Calculated properties

Formula, System, Theory, Remark, Coadsorption energy of the two molecules before reaction (negative = bound) [eV], Reaction energy ΔE = E(separated products) − E(separated reactants) [eV], "Most favorable ΔE_r among the sites examined, with reactants and products both at infinite separation [eV]", "ΔE from separated reactants to adsorbed products, prior to desorption [eV]"
"a-HfO2 surface, OH coverage 6.7 nm⁻²", "etch step *Hf + *OH + HF(g) + H2O(g) → *Hf-F + H2O(g) + H2O(g) (HF turning OH into H2O, with H2O as the proton's relay), 1.19 nm^2 surface supercell", HSE06-D3(BJ)//r2SCAN+rVV10, not checked against measurements; one patch of a glass that a learned potential made, -1.59, -0.55, -0.72, -1.63